Calculated properties

| compound | symmetry | system | functional | calculated band gap [eV] | measured |
|---|---|---|---|---|---|
| Ta2O5 | C2/m | - | HSE06@PBE | 4.99 | Ta2O5 (phase not stated): band gap = 4.0 eV (n-type) |
| Na₂PbSn | P6₃/mmc, no. 194 | - | BLYP | 0.00 | - |
| Ni6Ge2P | P-62m | -1% biaxial strain in the (0001) plane | WC | 0.00 | - |
| Y₂InGaO₆ | P6̄m2, no. 187 | -2% [11̄00] uniaxial strain | DFT-PBEsol | 2.27 | - |
| In2GaAs3 | I-4m2 | on the lattice of In2GaSb3 | DFT (LDA) | 0.00 | - |
| tetragonal perovskite PbTiO₃ | - | -1% [001] uniaxial strain | DFT-PBEsol | 1.62 | - |
| wurtzite AlSb | P6₃mc, no. 186 | - | HSE06@PBE | 1.58 | AlSb (F-43m): band gap = 1.63 eV (300 K) |
| HfZr4N5 | I4/m | +1.2% biaxial strain in the (100) plane | DFT-PBE | 0.00 | - |
| TiO₂ | P3₂21, no. 154 | in the unit cell of GeO₂ | DFT-HSE06 | 5.20 | unstrained TiO2 (phase not stated): band gap = 3.0 eV (298 K) |
| InGaAl₂O₆ | R3, no. 146 | - | DFT-PBEsol | 3.19 | - |
| Ba₂SrTi₃O₉ | Pmm2, no. 25 | - | DFT-HSE06 | 3.23 | - |
| InGaSbBi | R3m, no. 160 | - | DFT-r2SCAN | 0.00 | - |